Calculated properties

According to r2SCAN with spin-orbit coupling, by independent particles and with the shift to HSE06's gap, at 589 nm, Ba3SiO5 (space group No. 140) (gap: HSE06, wavelength: 589, thickness: 500) has a refractive index at 589 nm, if that lies below the direct gap with spin-orbit coupling of 1.87 and a birefringence at 589 nm, if that lies below the direct gap with spin-orbit coupling of 0.010.

At the r2SCAN with spin-orbit coupling, by independent particles and with the shift to HSE06's gap, at 589 nm level, BiZn2VO6 (space group P-1) (gap: HSE06, wavelength: 589, thickness: 500) shows a refractive index at 589 nm, if that lies below the direct gap with spin-orbit coupling of 2.22 and a birefringence at 589 nm, if that lies below the direct gap with spin-orbit coupling of 0.063.

At the r2SCAN with spin-orbit coupling, by independent particles and with the shift to HSE06's gap, at 589 nm level, Ca2Pt3O8 (space group R-3m) (gap: HSE06, wavelength: 589, thickness: 500) shows a refractive index at 589 nm, if that lies below the direct gap with spin-orbit coupling of 2.28 and a birefringence at 589 nm, if that lies below the direct gap with spin-orbit coupling of 0.237.